Na2BiSbSe4 (space group Imma, no. 74) was studied in DFT (PBE), where its energy of mixing from NaBiSe2 and NaSbSe2 in the Fd-3m structure equals 1.138 meV/atom and its hole mass (harmonic mean over directions) equals 0.918 m_e.